crystal & symmetry & method & calculated band gap E$_{g}$ [eV] \\
\hline
rhombohedral Ba$_{4}$Ti$_{3}$V(BO$_{3}$)$_{8}$ & R$\bar{3}$c & hybrid DFT (HSE06) & 3.11 \\
tetragonal ordered SrLaFe$_{4}$Ge$_{1.5}$Si$_{2.5}$ & P4mm & DFT (r2SCAN) & 0.00 \\
hexagonal zirconium oxysulfide & P$\bar{6}$2m & DFT (r2SCAN) & 0.76 \\
monoclinic InWN$_{3}$ & C2/m & DFT (r2SCAN) & 1.90 \\
orthorhombic LiCu$_{3}$SiTe$_{4}$ & P222$_{1}$ & HSEsol & 0.43 \\
tetragonal Y$_{2}$HfSi & I4/mcm & DFT (r2SCAN) & 0.00 \\
monoclinic Si$_{3}$B$_{22}$C$_{4}$ & Cm & DFT (r2SCAN) & 2.39 \\
orthorhombic YRhZnSi & Pnma & DFT (r2SCAN) & 0.00 \\
rhombohedral Mg$_{4}$Si & R$\bar{3}$m & DFT (r2SCAN) & 0.00 \\
cubic LiSc$_{4}$AlS$_{8}$ & F$\bar{4}$3m & GW (G0W0@r2SCAN) & 2.84 \\
RuV2O5 & C2/c & hybrid DFT (HSE06) & 1.36 \\
cubic Cd$_{4}$P$_{2}$I$_{3}$ & Pa$\bar{3}$ & hybrid DFT (HSE06) & 2.57 \\